Simulation summary

Y<sub>3</sub>MgCo<sub>2</sub> (space group No. 123) was studied in r2SCAN, where its interband part of Im ε(ω) at a photon energy of 0.5 eV equals 39, its interband part of Im ε(ω) at a photon energy of 0.75 eV equals 30, its interband part of Im ε(ω) at a photon energy of 1 eV equals 22, its interband part of Im ε(ω) at a photon energy of 1.25 eV equals 18, its interband part of Im ε(ω) at a photon energy of 1.5 eV equals 14 and its interband part of Im ε(ω) at a photon energy of 2 eV equals 18.
Mg<sub>8</sub>PdSi<sub>2</sub> (space group No. 12) was studied in r2SCAN, where its interband part of Im ε(ω) at a photon energy of 0.5 eV equals 41, its interband part of Im ε(ω) at a photon energy of 0.75 eV equals 39, its interband part of Im ε(ω) at a photon energy of 1 eV equals 41, its interband part of Im ε(ω) at a photon energy of 1.25 eV equals 41, its interband part of Im ε(ω) at a photon energy of 1.5 eV equals 34 and its interband part of Im ε(ω) at a photon energy of 2 eV equals 29.
YInAl (space group No. 187) was studied in r2SCAN, where its interband part of Im ε(ω) at a photon energy of 3 eV equals 16 and its interband part of Im ε(ω) at a photon energy of 5 eV equals 6.3.
Within r2SCAN, Pd<sub>5</sub>Te (space group No. 12) is found to have an interband part of Im ε(ω) at a photon energy of 0.5 eV of 89, an interband part of Im ε(ω) at a photon energy of 0.75 eV of 62, an interband part of Im ε(ω) at a photon energy of 1 eV of 45, an interband part of Im ε(ω) at a photon energy of 1.25 eV of 34, an interband part of Im ε(ω) at a photon energy of 1.5 eV of 27 and an interband part of Im ε(ω) at a photon energy of 2 eV of 18.
Sr<sub>2</sub>IrInC (space group No. 123) was studied in r2SCAN, where its interband part of Im ε(ω) at a photon energy of 3 eV equals 5.3 and its interband part of Im ε(ω) at a photon energy of 5 eV equals 3.9.
Within r2SCAN+rVV10, Au<sub>4</sub>GaBi<sub>5</sub> (space group No. 12) is found to have an interband part of Im ε(ω) at a photon energy of 0.5 eV of 133, an interband part of Im ε(ω) at a photon energy of 0.75 eV of 75, an interband part of Im ε(ω) at a photon energy of 1 eV of 56, an interband part of Im ε(ω) at a photon energy of 1.25 eV of 52, an interband part of Im ε(ω) at a photon energy of 1.5 eV of 41 and an interband part of Im ε(ω) at a photon energy of 2 eV of 25.
Within r2SCAN, La2CF (space group R-3m) is found to have an interband part of Im ε(ω) at a photon energy of 0.5 eV of 3.7, an interband part of Im ε(ω) at a photon energy of 0.75 eV of 2.2, an interband part of Im ε(ω) at a photon energy of 1 eV of 9.1, an interband part of Im ε(ω) at a photon energy of 1.25 eV of 3.9, an interband part of Im ε(ω) at a photon energy of 1.5 eV of 3.0 and an interband part of Im ε(ω) at a photon energy of 2 eV of 3.9.
Within r2SCAN, Pd5Au5Zn2 (space group C2/m) is found to have an interband part of Im ε(ω) at a photon energy of 0.5 eV of 80, an interband part of Im ε(ω) at a photon energy of 0.75 eV of 30, an interband part of Im ε(ω) at a photon energy of 1 eV of 23, an interband part of Im ε(ω) at a photon energy of 1.25 eV of 22, an interband part of Im ε(ω) at a photon energy of 1.5 eV of 20 and an interband part of Im ε(ω) at a photon energy of 2 eV of 14.
Within r2SCAN, BaMg<sub>2</sub>CoH<sub>8</sub> (space group No. 164) is found to have an interband part of Im ε(ω) at a photon energy of 0.5 eV of 14, an interband part of Im ε(ω) at a photon energy of 0.75 eV of 6.3, an interband part of Im ε(ω) at a photon energy of 1 eV of 7.5, an interband part of Im ε(ω) at a photon energy of 1.25 eV of 2.6, an interband part of Im ε(ω) at a photon energy of 1.5 eV of 1.1 and an interband part of Im ε(ω) at a photon energy of 2 eV of 0.86.
La<sub>5</sub>PSe<sub>4</sub> (space group No. 139) was studied in r2SCAN+rVV10, where its interband part of Im ε(ω) at a photon energy of 3 eV equals 3.0 and its interband part of Im ε(ω) at a photon energy of 5 eV equals 7.0.
NbV<sub>2</sub>B<sub>4</sub> (space group No. 71) was studied in r2SCAN, where its interband part of Im ε(ω) at a photon energy of 3 eV equals 14 and its interband part of Im ε(ω) at a photon energy of 5 eV equals 10.
Within r2SCAN, Ba2In2Sn5 (space group P4/mmm) is found to have an interband part of Im ε(ω) at a photon energy of 3 eV of 12 and an interband part of Im ε(ω) at a photon energy of 5 eV of 4.3.
Within r2SCAN, Ti<sub>4</sub>Ru<sub>3</sub>Zn (space group No. 47) is found to have an interband part of Im ε(ω) at a photon energy of 0.5 eV of 17, an interband part of Im ε(ω) at a photon energy of 0.75 eV of 21, an interband part of Im ε(ω) at a photon energy of 1 eV of 28, an interband part of Im ε(ω) at a photon energy of 1.25 eV of 32, an interband part of Im ε(ω) at a photon energy of 1.5 eV of 37 and an interband part of Im ε(ω) at a photon energy of 2 eV of 31.
Ba<sub>3</sub>Ag<sub>4</sub>As<sub>4</sub> (space group No. 71) was studied in r2SCAN+rVV10, where its interband part of Im ε(ω) at a photon energy of 0.5 eV equals 4.4, its interband part of Im ε(ω) at a photon energy of 0.75 eV equals 4.9, its interband part of Im ε(ω) at a photon energy of 1 eV equals 6.0, its interband part of Im ε(ω) at a photon energy of 1.25 eV equals 7.6, its interband part of Im ε(ω) at a photon energy of 1.5 eV equals 7.2 and its interband part of Im ε(ω) at a photon energy of 2 eV equals 7.5.
LaIr2Ga2 (space group P4/nmm) was studied in r2SCAN, where its interband part of Im ε(ω) at a photon energy of 3 eV equals 15 and its interband part of Im ε(ω) at a photon energy of 5 eV equals 7.4.
Sr<sub>2</sub>Zn<sub>3</sub>In<sub>6</sub> (space group No. 189) was studied in r2SCAN, where its interband part of Im ε(ω) at a photon energy of 3 eV equals 16 and its interband part of Im ε(ω) at a photon energy of 5 eV equals 3.1.